First-principles data

We ran DFT-r2SCAN on the (0001) surface of CePtCd (P-62m) (ending in Pt2Cd3 over Ce3Pt) and found that its E$_{vac}$ − E$_F$ is 3.88 eV.

We ran DFT-r2SCAN on a (001)-oriented Ga$_{10}$PdLa$_2$ surface (I4/mmm) (terminated by Ga over 2 Ga and Ga) and found that its E$_{vac}$ − E$_F$ is 4.25 eV.

We ran DFT-r2SCAN on a (011)-oriented Tl$_{11}$Cd$_2$Cs$_5$ surface (Amm2) (terminated by Cs over Cs and Tl) and found that its E$_{vac}$ − E$_F$ is 1.65 eV.

When a (101)-oriented PdHf$_2$Sb$_3$ surface (P-4m2) (terminated by Sb over Sb and Hf) is calculated with DFT-r2SCAN, the E$_{vac}$ − E$_F$ is 4.72 eV.

When a (100)-oriented ullmannite nickel antimony sulfide surface (terminated by SbS over Ni) is calculated with DFT-r2SCAN, the E$_{vac}$ − E$_F$ is 4.77 eV.

We ran DFT-r2SCAN on a (10-11)-oriented Sc$_{16}$O$_{15}$ surface (R-3m) (terminated by a half-occupied layer of O over a half-occupied layer of Sc and 3 O) and found that its E$_{vac}$ − E$_F$ is 2.29 eV.

We ran DFT-r2SCAN on the (100) surface of MgCu2-type SrAl2 (Fd-3m) (ending in half a plane of Sr over 2 Al) and found that its E$_{vac}$ − E$_F$ is 2.70 eV.

When a (0001)-oriented ZnCuSr$_2$O$_2$Se$_2$ surface (P3m1) (terminated by Sr over O) is calculated with DFT-r2SCAN, the E$_{vac}$ − E$_F$ is 2.28 eV.

When a (101)-oriented Ni$_2$CaGe$_2$ surface (I4/mmm) (terminated by Ni over Ge) is calculated with DFT-r2SCAN, the E$_{vac}$ − E$_F$ is 4.87 eV.

When the (11-21) surface of NiPdSi (P-62m) (ending in 2 Si over 2 Pd) is calculated with DFT-r2SCAN, the E$_{vac}$ − E$_F$ is 5.05 eV.

When a (0001)-oriented Zn$_{17}$Ho$_2$ surface (R-3m) (terminated by Zn over Ho$_2$Zn$_6$) is calculated with DFT-r2SCAN, the E$_{vac}$ − E$_F$ is 4.06 eV.

We ran DFT-r2SCAN on a (100)-oriented Ir$_2$Zr$_4$N surface (Fd-3m) (terminated by a half-occupied layer of Zr over Zr) and found that its E$_{vac}$ − E$_F$ is 3.35 eV.

We ran DFT-r2SCAN on a (001)-oriented PtNi$_3$Y$_4$ surface (Pm) (terminated by Y over Pt) and found that its E$_{vac}$ − E$_F$ is 2.54 eV.

We ran DFT-r2SCAN on a (111)-oriented Ir$_5$Y$_2$B$_4$ surface (Fmmm) (terminated by Y over B) and found that its E$_{vac}$ − E$_F$ is 3.36 eV.

We ran DFT-r2SCAN on the (110) surface of La3In4Ge (I4/mcm) (ending in La2In4 over 2 In) and found that its E$_{vac}$ − E$_F$ is 3.83 eV.

We ran DFT-r2SCAN on a (100)-oriented InVTi$_2$ surface (P4/mmm) (terminated by VIn over 2 Ti) and found that its E$_{vac}$ − E$_F$ is 3.45 eV.

When a (110)-oriented GaRh$_2$La$_2$ surface (Cmce) (terminated by Ga over LaRh) is calculated with DFT-r2SCAN, the E$_{vac}$ − E$_F$ is 3.27 eV.

We ran DFT-r2SCAN on a (001)-oriented PbIn$_4$Sr$_3$ surface (Cmcm) (terminated by a half-occupied layer of SrPb over Sr) and found that its E$_{vac}$ − E$_F$ is 3.08 eV.

When a (100)-oriented half-Heusler yttrium palladium bismuthide surface (F-43m) (terminated by a half-occupied layer of Pd over YBi) is calculated with DFT-r2SCAN, the E$_{vac}$ − E$_F$ is 3.50 eV.

We ran DFT-r2SCAN on a (100)-oriented In$_2$IrSr surface (Cmcm) (terminated by In2IrSr over In2IrSr) and found that its E$_{vac}$ − E$_F$ is 3.49 eV.

When a (100)-oriented FeSi$_{64}$ surface (P-43m) (terminated by 8 Si over 8 Si, 8 Si, 8 Si, 8 Si, 8 Si and FeSi$_8$) is calculated with DFT-r2SCAN, the E$_{vac}$ − E$_F$ is 4.80 eV.

When a (100)-oriented RuTa surface (P4/mmm) (terminated by Ru over Ta) is calculated with DFT-r2SCAN, the E$_{vac}$ − E$_F$ is 3.95 eV.

When the (100) surface of Cr3Ge (Pm-3n) (ending in half a plane of Cr over Cr2Ge) is calculated with DFT-r2SCAN, the E$_{vac}$ − E$_F$ is 3.99 eV.

We ran DFT-r2SCAN on a (110)-oriented Al$_{16}$Rh$_7$Zr$_6$ surface (Fm-3m) (terminated by 2 Al over 2 Zr) and found that its E$_{vac}$ − E$_F$ is 4.18 eV.